{"compound": "adsorbed W monomer on a pseudomorphic Rh double layer on Ir(111)", "method": "DFT-PBEsol", "remark": "the added element's arrangement is assumed", "distance to the nearest Rh atom (at its lowest site) [Å]": 2.28, "height above the clean surface's outermost atom (at its lowest site) [Å]": 1.61, "Bader charge (at its lowest site) [e]": 0.75, "magnitude of its Hirshfeld spin moment (at its lowest site) [μB]": 0.00, "energy in the hcp hollow less that in the fcc hollow [eV]": -0.174}
{"compound": "aq. H2O2 oxidation of Ga(OH)2(H2O)-PH2 (Ga-P bond, GaP cluster model)", "system": "oxidation via a stepwise pathway, no additional explicit solvent water, etchant at 1 M", "method": "DLPNO-CCSD(T)/CBS//B3LYP-D4 plus ωB97M-V/SMD solvation", "remark": "this method missed its lab check; the change with temperature is unreliable; B3LYP-D4 and ωB97M-V disagree, so the saddle may be misplaced; the metal has fewer neighbors than in many solids, so may react far more easily than its film; the metal may hold too few waters; ωB97M-V's barriers on metals are below measured ones", "log10 of the Eyring rate per bond in s⁻¹ (80 °C, 1 mol/L of etchant)": -2.4}
{"compound": "wurtzite AlN", "system": "Y_Al–C_N, charge 0, spin 1/2, about C3v symmetry, nucleus: Al with 4 N at 1.90 to 1.92 Å, 2.73 Å from the atom with the most spin", "method": "r2SCAN on HSE06 geometries", "remark": "the isotropic part lacks core polarization", "isotropic ²⁷Al hyperfine coupling a [MHz]": -4.98, "axial ²⁷Al hyperfine coupling b (A∥ = a + 2b) [MHz]": 0.43}
{"compound": "a shorted capacitor of tetragonal (P4mm) KNbO3 (001) between Ni-ended NiAl(001) electrodes", "system": "16 cation planes thick, ending in NbO2 below and KO above, CsCl-type NiAl strained to fit the film, abrupt single-domain model, polarized toward the top interface", "method": "r2SCAN+rVV10", "remark": "not checked against measurements; carriers spilled into the film in r2SCAN+rVV10, so barriers and fields reflect a pinned band edge, not the interface", "out-of-plane zero-field polarization of the structure in the film's middle [μC/cm²]": 36.0}
{"compound": "gaseous Y(SiH3)Cl2", "system": "name: dichloro(silyl)yttrium", "method": "binary-encounter-Bethe (BEB) theory on G0W0 levels//ωB97X-D3(BJ)", "remark": "not checked against measurements", "total electron-impact ionization cross section at 70 eV [Å²]": 16.5, "total electron-impact ionization cross section at 100 eV [Å²]": 15.4, "total electron-impact ionization cross section at 200 eV [Å²]": 11.6, "total electron-impact ionization cross section at 500 eV [Å²]": 6.52, "total electron-impact ionization cross section at 1000 eV [Å²]": 3.89}
{"compound": "wurtzite-phase Zn0.67Mg0.33O (0001) layer between two grounded Hf (0001) contacts", "system": "8 cation layers thick, ordered alloy with zigzag minority-cation chains, hcp Hf strained to match the film, single domain", "method": "RPBE on r2SCAN+rVV10 geometries", "remark": "the same calculation in r2SCAN+rVV10 missed its lab check; an interface reacted; a band edge is near the Fermi level in r2SCAN+rVV10, so carriers may spill into the film; includes any change in the interface's bonding", "change in the electron barrier on polarization switching (pointing away from the electrode minus toward it) [eV]": -0.15}
{"compound": "W(110)/a-Al2O3/W(110) stack with 6.2 extra O atoms per nm²", "system": "added W atom (bonded to 5 O at 1.88 to 2.53 Å and 1 W at 2.69 Å; 2.4 Å into the amorphous Al2O3 from the electrode's outer plane) at W on Al's site (2.4 Å into the amorphous Al2O3 from the electrode's outer plane) in a stack", "method": "PBEsol ΔSCF on r2SCAN geometries", "remark": "atoms' shifts narrowly missed their lab check; one small model of the interface; the stack has a lower, rebuilt form; includes a wider rearrangement of the stack; a final state screened by an electron from the metal, up to 1 eV under the poorly screened one", "core-level W 4f7/2 binding energy (from the Fermi level, calibrated to one measured line) [eV]": 32.49, "core-level W 4f binding-energy shift (relative to the mean line inside the electrode without the defect) [eV]": 1.34, "initial-state part of the W 4f shift (relative to the mean line inside the electrode without the defect) [eV]": 1.55, "final-state (screening) part of the W 4f shift (relative to the mean line inside the electrode without the defect) [eV]": -0.21}
{"compound": "α-cristobalite SiO2(101) surface with 4.9 single silanols/nm²", "system": "etch step (*O)3Si(CH3) + CF3(g) → (*O)3Si(CH2•) + CHF3(g) (CF3• taking H), in-plane cell area of 1.63 nm²", "method": "transition-state theory on r2SCAN+rVV10", "remark": "this method missed its lab check on barriers; a barrierless path may exist; semilocal DFT tends to lower or remove radicals' barriers", "log10 of the rate of crossing the barrier in s⁻¹ (from the gas at 1 Torr, per free site, 25 °C)": -1.3, "log10 of the rate of crossing the barrier in s⁻¹ (from the gas at 1 Torr, per free site, 250 °C)": 0.1, "log10 of the rate of crossing the barrier in s⁻¹ (from the gas at 1 Torr, per free site, 600 °C)": 1.0, "log10 of the rate constant of crossing the barrier in s⁻¹ (from the adsorbed state, 25 °C)": 4.8, "log10 of the rate constant of crossing the barrier in s⁻¹ (from the adsorbed state, 250 °C)": 7.7, "log10 of the rate constant of crossing the barrier in s⁻¹ (from the adsorbed state, 600 °C)": 9.3}
{"compound": "amorphous 1:2:1 indium-gallium-zinc oxide", "system": "Ga atom (bonded to 4 O; 3.15 Å from the defect) at interstitial H (charge +1; as a hydroxyl; nearest metals Ga at 2.3 Å, Ga at 2.6 Å, In at 2.7 Å, Ga at 2.8 Å and In at 3.0 Å)", "method": "DFT-r2SCAN", "remark": "such values missed their lab check; a learned potential made the glass; the sign means little, as η is near 1", "quadrupole coupling C_Q of ⁷¹Ga [MHz]": -17.3, "field-gradient asymmetry η": 0.95}
{"compound": "Bi replacing B next to a vacant N site in a free-standing h-BN monolayer", "method": "DFT-HSE06", "remark": "depends on the cell's size; a lower bound, as the guest's own compounds aren't counted; not checked against measurements", "formation energy when neutral (B-rich, with Bi from solid Bi) [eV]": 7.10, "formation energy when neutral (N-rich, with Bi from solid Bi) [eV]": 7.10}
{"compound": "HfSiO4", "space_group": "I41/amd", "system": "N on O's site next to Si on Hf's site, in its lowest form at each charge", "method": "DD-r2SCAN", "remark": "not checked against measurements", "relaxation volume (charge 0) [Å³]": -10.3}
{"compound": "HfO2", "space_group": "Pca21", "system": "Al on Hf's site next to N on O's site, charge +1, spin 1/2, on the O site with 3 Hf at a mean 2.10 Å, about C1 symmetry, nucleus: O with 1 N at 1.41 Å and 2 Hf at 2.15 to 2.27 Å, 1.41 Å from the atom with the most spin", "method": "r2SCAN on HSE06 geometries", "remark": "the electron may be partly the host's own; in a test radical the isotropic part was over 25% off the all-electron value", "isotropic ¹⁷O hyperfine coupling a [MHz]": -18.1, "axial ¹⁷O hyperfine coupling b (A∥ = a + 2b) [MHz]": -18.1}
{"compound": "monoclinic Ga2O3", "system": "Zn_Ga–N_O, charge +2, spin 1, on the Ga site with 4 O at a mean 1.84 Å and the O site with 3 Ga at a mean 1.91 Å, about C1 symmetry, nucleus: O with 1 N at 1.27 Å and 1 Ga at 2.05 Å, 1.27 Å from the atom with the most spin", "method": "DFT-HSE06", "remark": "the ground state is unsure", "principal ¹⁷O hyperfine value (smallest in size) [MHz]": 17.3, "principal ¹⁷O hyperfine value (middle in size) [MHz]": -30.6, "principal ¹⁷O hyperfine value (largest in size) [MHz]": -51.4, "core-polarization part of the isotropic ¹⁷O hyperfine coupling [MHz]": 30.9}
{"compound": "second transition state in the aqueous cleavage of the Si-O bond of SiF-O at a bridgehead of the cage Si(OSiH2O)3SiH (a cluster model of SiO2) by H3PO4", "system": "3 further explicit waters, etchant at 1 mol/L, associative path; at this point: Si-O breaks and H transfer", "method": "B3LYP-D4/C-PCM", "Si-O distance (bond to the leaving group) [Å]": 1.902, "magnitude of the imaginary frequency [cm-1]": 570}
{"compound": "the gas-phase ion-pair formation e⁻ + SbCl2(NEt2) → SbCl(NEt2)⁺ + Cl⁻ + e⁻", "method": "r2SCAN-D4//ωB97X-D3(BJ)", "remark": "not checked against measurements", "thermochemical threshold energy at 0 K [eV]": 6.49}
{"compound": "ZrO2", "space_group": "Pca21, orthorhombic", "system": "polar orthorhombic structure with a > c > b, (001) plane sheared in the [010] direction, all other stresses relaxed to zero", "method": "DFT-r2SCAN", "shear modulus (at small strain) [GPa]": 86}